{"compound": "TiBr₄ on amorphous SiO₂ with 4.1 OH/nm²", "system": "0.69 intact molecules per nm²", "method": "rev-vdW-DF2//r2SCAN+rVV10", "remark": "the same calculation in r2SCAN+rVV10 missed its lab check; one small patch, and a learned potential made the glass; the surface is metastable, as it has a lower form", "E_ad (negative values indicate attraction to the surface) [eV]": -0.62}
{"compound": "B₂H₆ on H-terminated Si(110), all top-layer Si dangling bonds capped by H", "system": "0.80 intact molecules per nm²", "method": "rev-vdW-DF2//r2SCAN+rVV10", "remark": "not checked against measurements", "E_ad (negative values indicate attraction to the surface) [eV]": -0.20}
{"compound": "pyrrole adsorbed on hydroxylated α-Al2O3(0001), with 15.3 bridging OH per nm²", "system": "coverage 0.73 per nm², intact", "method": "rev-vdW-DF2//r2SCAN+rVV10", "remark": "not checked against measurements", "E_ad (negative values indicate attraction to the surface) [eV]": -0.60}
{"compound": "CH₃OH on Br/Mo(110) at an Br precoverage of 6.2 atoms/nm²", "system": "slab area 1.12 × 10⁻¹⁴ cm² per cell", "method": "r2SCAN+rVV10//rev-vdW-DF2", "remark": "the same calculation in rev-vdW-DF2 missed its lab check on clean surfaces", "adsorption energy, with more negative values meaning stronger binding [eV]": -0.93, "change in adsorbate binding energy from the clean surface (positive = weakened, negative = strengthened) [eV]": 0.03}
{"compound": "Ru(C6H6)(chd) adsorbed on Ru(10-15)", "system": "chd: 1,3-cyclohexadiene", "method": "rev-vdW-DF2", "remark": "this method missed its lab check; some starts fell apart, so it may be short-lived", "adsorption energy, with more negative values meaning stronger binding [eV]": -4.08, "formation energy (reference species: Ru(s), CH₄(g), H₂(g)) [eV]": 9.69}
{"compound": "Rh(Me-amd)(CO)2 adsorbed on Rh(111) precovered with 23.5 B per nm²", "system": "1.57 nm² cell, Me-amd: N,N'-dimethylacetamidinate", "method": "RPBE//rev-vdW-DF2", "remark": "the same calculation in rev-vdW-DF2 missed its lab check on clean surfaces; the surface itself rearranges; an adsorbed state may be short-lived; the layer has a lower arrangement that the search missed; the search may have missed a lower arrangement of the layer", "adsorption energy, with more negative values meaning stronger binding [eV]": -0.25}
{"compound": "Cu(111) with adsorbed CH₃NCH₂", "method": "optB88-vdW//rev-vdW-DF2", "remark": "the same calculation in rev-vdW-DF2 missed its lab check", "adsorption energy, with more negative values meaning stronger binding [eV]": -0.83, "reaction energy to form it from the gases CH₄, NH₃ and H₂ [eV]": 2.22}
{"compound": "Mo(C₆H₆)₂ adsorbate on a hydroxylated monoclinic HfO₂(-111) surface with terminal and bridging OH coverages of 2.3 and 2.3 per nm², respectively", "system": "0.76 intact molecules per nm²", "method": "HSE06-D3//r2SCAN+rVV10", "remark": "not checked against measurements", "E_ad (negative values indicate attraction to the surface) [eV]": -0.96}
{"compound": "SiHF₃/C54-TiSi₂(111) (Si-terminated)", "method": "rev-vdW-DF2", "remark": "this method missed its lab check; a pose with a barely broken bond is lower; some starts fell apart, so it may be short-lived", "adsorption energy, with more negative values meaning stronger binding [eV]": -0.19, "reaction energy to form it from the gases HF, SiH₄ and H₂ [eV]": -4.10}
{"compound": "acetylacetone (enol) adsorbed on bare Si0.5Ge0.5(100), with buckled dimers (p(2×2))", "system": "0.82 intact molecules per nm²", "method": "r2SCAN+rVV10", "remark": "this method missed its lab check; one random arrangement of the alloy", "E_ad (negative values indicate attraction to the surface) [eV]": -2.03}
{"compound": "CH3 adsorbed on bare Ir(111)", "system": "coverage 0.98 per nm², intact", "method": "RPBE", "remark": "the same calculation in r2SCAN+rVV10 missed its lab check", "E_ad (negative values indicate attraction to the surface) [eV]": -1.64}
{"compound": "atomic Cl adsorbed on Si-terminated CoSi2(111) precovered with 2.0 Co(Cp) per nm²", "system": "1.49 nm² cell", "method": "rev-vdW-DF2", "remark": "this method missed its lab check on clean surfaces", "adsorption energy, with more negative values meaning stronger binding [eV]": -3.67}
{"compound": "PhSH adsorbed on hydroxylated anatase TiO2(001), with 4.7 terminal OH per nm²", "system": "coverage 0.78 per nm², intact", "method": "rev-vdW-DF2//r2SCAN+rVV10", "remark": "not checked against measurements; the real surface's reconstruction is left out", "E_ad (negative values indicate attraction to the surface) [eV]": -0.72}
{"compound": "N(CH₃)₃/CoAl(110) with mixed Al/Co termination", "method": "optB88-vdW//rev-vdW-DF2", "remark": "the same calculation in rev-vdW-DF2 missed its lab check", "adsorption energy, with more negative values meaning stronger binding [eV]": -1.02, "reaction energy to form it from the gases CH₄, NH₃ and H₂ [eV]": 1.60}
{"compound": "Me3SiNMe2/Ta(110) (clean surface)", "system": "0.81 intact molecules per nm²", "method": "rev-vdW-DF2", "remark": "the same calculation in r2SCAN+rVV10 missed its lab check", "E_ad (negative values indicate attraction to the surface) [eV]": -0.95}